Computed values

| formula | space group | case | functional | remark | result |
|---|---|---|---|---|---|
| BN | F-43m | C on B's site next to Mg on B's site, charge 0, atom: Mg with 4 N at 1.81 to 1.84 Å, part of the defect | r2SCAN ΔSCF | such values missed their lab check, which had only other elements; the frozen core may make Mg's shifts 10 to 20% too large | core-level Mg 2p binding-energy shift (relative to Mg on B's site at charge -1) 0.78 eV; initial-state part of the Mg 2p shift (relative to Mg on B's site at charge -1) 0.77 eV; final-state (screening) part of the Mg 2p shift (relative to Mg on B's site at charge -1) 0.01 eV |
| the reactant complex of the gas-phase ligand exchange Sn(CH3)4 + AlCl3 → Sn(CH3)3Cl + Al(CH3)Cl2 | - | singlet | r2SCAN-D4//ωB97X-D3(BJ) | not checked against measurements | enthalpy at 298 K relative to the separated reactants -48.3 kJ/mol |